Computed values

Ge2VSbS5 (P3m1, trigonal) / rVV10 / lattice constant a 3.812 Å / lattice constant c 15.19 Å / density 4.154 g/cm³ / mean distance to the nearest neighbour 2.615 Å
wurtzite ZnO (P6_3mc, hexagonal) / DFT-PBE / lattice constant a 3.287 Å / lattice constant c 5.306 Å / density 5.444 g/cm³ / mean distance to the nearest neighbour 2.003 Å / shortest distance from Zn to another atom 2.003 Å [experiment: a = 3.249, c = 5.207 Å (wurtzite, 298 K, natural zincite), density 5.675 g/cm³ (zincite, 298 K, theoretical, from X-ray diffraction)]
PbFCl (P6_3/mmc, hexagonal), -1% uniaxial strain parallel to [0001] / DFT-PBE / lattice constant a 4.264 Å / lattice constant c 8.304 Å / density 6.644 g/cm³ / mean distance to the nearest neighbour 2.715 Å / shortest distance from Pb to its first shell of neighbours 2.462 Å / longest distance from Pb to its first shell of neighbours 2.462 Å [experiment: unstrained PbFCl (matlockite, P4/nmm): density 7.05 g/cm³]
SnGeO4 (Cmmm, orthorhombic) / DFT-PBE / lattice constant a 6.527 Å / lattice constant b 6.645 Å / lattice constant c 3.087 Å / density 6.334 g/cm³ / mean distance to the nearest neighbour 1.952 Å / shortest distance from Sn to its first shell of neighbours 2.053 Å
La2ScFeO6 (P4/mmm, tetragonal), under 6 GPa / DFT-PBE / lattice constant a 3.937 Å / lattice constant c 7.780 Å / density 6.534 g/cm³ / mean distance to the nearest neighbour 2.087 Å / shortest distance from Fe to its first shell of neighbours 1.861 Å / longest distance from Fe to its first shell of neighbours 1.969 Å
K2MnCoF6 (P4/mmm) / DFT-PBEsol (remark: not the ground state) / lattice constant a 4.074 Å / lattice constant c 8.280 Å / density 3.699 g/cm³ / mean distance to the nearest neighbour 2.195 Å / shortest distance from Co to its first shell of neighbours 2.037 Å / longest distance from Co to its first shell of neighbours 2.050 Å
In2PSb (R3m, rhombohedral), under 1 GPa / DFT-PBE / lattice constant a 4.416 Å / lattice constant c 21.76 Å / density 5.182 g/cm³ / mean distance to the nearest neighbour 2.641 Å / mean distance from the Sb site to its 4 nearest neighbours 2.794 Å
CuGa2SiN4 (P-6m2, hexagonal), biaxially strained by +1.5% in the (0001) plane / DFT-PBEsol / lattice constant a 3.237 Å / lattice constant c 9.251 Å / density 5.679 g/cm³ / mean distance to the nearest neighbour 1.910 Å / shortest distance from N to its first shell of neighbours 1.869 Å / longest distance from N to its first shell of neighbours 1.959 Å
B4C2Ge (R3m, rhombohedral), under 3 GPa / DFT-PBE / lattice constant a 2.681 Å / lattice constant c 28.22 Å / density 3.969 g/cm³ / mean distance to the nearest neighbour 1.709 Å / mean distance from the B site to its first shell of neighbours 1.680 Å
Tl2Ge2Cl3Br3 (P-4m2), at 1.5 GPa / DFT-PBEsol / lattice constant a 5.180 Å / lattice constant c 10.36 Å / density 5.374 g/cm³ / mean distance to the nearest neighbour 2.780 Å / shortest distance from Cl to its first shell of neighbours 2.503 Å / longest distance from Cl to its first shell of neighbours 2.590 Å
Mg3BiPAs2 (P-6m2) / DFT-PBEsol / lattice constant a 4.644 Å / lattice constant c 10.92 Å / density 3.769 g/cm³ / mean distance to the nearest neighbour 2.574 Å / shortest distance from P to its first shell of neighbours 2.652 Å / longest distance from P to its first shell of neighbours 2.681 Å
PbFe4O7 (C2/c, monoclinic) / PBE+U / lattice constant a 13.83 Å / lattice constant b 9.544 Å / lattice constant c 5.847 Å / β of the conventional cell 105.3 °